| Compound | Space group | Case | Method | Remark | Result |
|---|---|---|---|---|---|
| ZnInGaO4 | R3m | Ca_Zn defect, ordered approximant, zero net defect charge | HSE06 (partly with r²SCAN force constants) + T-matrix | not checked against measurements; the real, disordered material conducts heat much less well | lowest resonant phonon-scattering frequency (sharp or broad, from the scattering phase shifts) 4.9 THz |
| pristine Mo(110) after an uptake of 10.7 Br atoms nm⁻² | - | recoil ejection of Br from the surface, Br knocked outward at 0° to the surface normal, no atom higher, 1 Br-Mo bond to the substrate, 0.84 nm² supercell at 0 K | r²SCAN+rVV10 on r²SCAN geometries | the same calculation in r2SCAN missed its lab check on differences between elements' cohesive energies | frozen-atom removal energy (to take neutral Br far away with every atom frozen) 2.77 eV |
| amorphous Ga-Zn oxide (Ga:Zn = 1:1) | - | Zn atom (bonded to 3 O and 1 H; to 4 O without the defect; 1.73 Å from the defect) at an O vacancy holding one H (charge +1; as H on metal; the missing O was bonded to 2 Ga and 1 Zn; nearest metals Ga at 1.6 Å, Ga at 2.0 Å, Zn at 2.5 Å, Zn at 3.1 Å and Zn at 3.3 Å) | LAK on r²SCAN geometries | such values missed their lab check; a learned potential made the glass | quadrupole coupling C_Q of ⁶⁷Zn -20.5 MHz |
| the gas-phase ligand exchange WHCl4 + BH3 → WH2Cl3 + BH2Cl | - | - | collision theory for hard spheres 5 Å across | not checked against measurements; no saddle was found, and the real rate may be far lower | log10 of an upper bound on the rate constant in cm³ molecule⁻¹ s⁻¹ (100 °C, high-pressure limit) -9.2; log10 of an upper bound on the rate constant in cm³ molecule⁻¹ s⁻¹ (200 °C, high-pressure limit) -9.2; log10 of an upper bound on the rate constant in cm³ molecule⁻¹ s⁻¹ (300 °C, high-pressure limit) -9.1; log10 of an upper bound on the rate constant in cm³ molecule⁻¹ s⁻¹ (400 °C, high-pressure limit) -9.1 |
| Sn | I41/amd | tI4 white-tin structure, shear on (010) along [100], others relaxed | PBEsol | not checked against measurements; the structure may change to another form before the highest stress | engineering shear strain at the peak stress 14 % |
| amorphous indium gallium oxide with an atomic In:Ga ratio of 1:1 | - | O atom (bonded to 3 In and 1 Ga; to 2 In and 1 Ga without the defect; 2.39 Å from the defect) at interstitial H (charge -1; as H on metal; nearest metals Ga at 1.8 Å, In at 2.1 Å, In at 2.3 Å, In at 3.0 Å and Ga at 3.3 Å) | r²SCAN | such values missed their lab check; a learned potential made the glass; usually not the lowest form at this charge | quadrupole coupling C_Q of ¹⁷O 2.27 MHz; field-gradient asymmetry η 0.34 |
| reaction Ni(tmeda)Cl2* → Ni(tmeda)Cl* + Cl* on Ni/Si-terminated NiSi(010) (axes b < a < c) | - | tmeda: tetramethylethylenediamine | harmonic transition-state theory on r²SCAN+rVV10//rev-vdW-DF2 | the same calculation in rev-vdW-DF2 missed its lab check on barriers; may be bound too weakly, as this method favours another spin; the barrier may be too low, as DFT didn't follow the whole path; it probably has a faster way to split | log10 of the forward rate constant in s⁻¹ (200 °C) 12.1; log10 of the forward rate constant in s⁻¹ (300 °C) 12.3; log10 of the forward rate constant in s⁻¹ (400 °C) 12.3; log10 of the backward rate constant in s⁻¹ (300 °C, per site at unit coverages) 4.5; log10 of the reaction probability per collision from the gas (300 °C) 0.0 |
| MgO | Fm-3m | Bi_Mg defect, defect charge of +3 | PBEsol | - | on-site force constant of Bi (in any direction) 36.6 eV/Å² |
| hexagonal La2O3 | - | C_O defect, total magnetization (μB): 0 for q = +4, 1 for q = +3, metastable minimum for q = +4 | HSE06 | one charge is never the lowest (negative U) | mass-weighted displacement ΔQ between the charge states (+4/+3) 3.43 amu^½ Å; largest displacement of an atom between the charge states (+4/+3) 0.17 Å |
| β-Si3N4(0001) with 6.0 NH2 and 6.0 NH per nm² | - | etch step (*N)SiF3 + HCl(g) + H2O(g) → *NH + H2O(g) + SiClF3(g) (HCl breaking the last Si-N back bond, with H2O as the proton's relay; once the site has reacted with 2 HF; the site also has a dative bond), 1.50 nm² cell | ωB97M-V//r²SCAN+rVV10 | not checked against measurements; other bonds change too; the reference surface relaxed to a lower form | reaction energy (from the separated reactants to the separated products) 0.06 eV |
| Al3Zr | I4/mmm | isolated [100] nanowire with a diameter of 0.81 nm, made, D0₂₃-type, 12 atoms per period along the axis, Al9Zr3, T = 300 K, I ∥ wire axis | RPBE on rescaled r²SCAN geometries | not checked against measurements; functionals differ widely on its moments; its moments gain little, and may vanish with more k-points | ballistic conductance (Fermi level shifted by -0.2 eV) 5.77 G₀; ballistic conductance (Fermi level shifted by -0.1 eV) 4.95 G₀; ballistic conductance (Fermi level shifted by +0.1 eV) 3.80 G₀; ballistic conductance (Fermi level shifted by +0.2 eV) 1.62 G₀ |
| amorphous In-Ga-Zn oxide (In:Ga:Zn = 5:1:3) | - | O atom (neighbours Zn at 1.92 Å (which has 4 O), In at 2.03 Å (5 O), In at 2.07 Å (6 O)), defect-free, quenched sample 6, rearranged to a lower form, 1 eV broadening, energy scale calibrated to ZnO's measured peak | r²SCAN with a full core hole | not checked against measurements; a learned potential made the glass | peak cross-section of the O K-edge absorption (1st of 4 peaks) 0.90 Mb; peak cross-section of the O K-edge absorption (2nd of 4 peaks) 0.69 Mb; peak cross-section of the O K-edge absorption (3rd of 4 peaks) 0.55 Mb; peak cross-section of the O K-edge absorption (4th of 4 peaks) 0.44 Mb |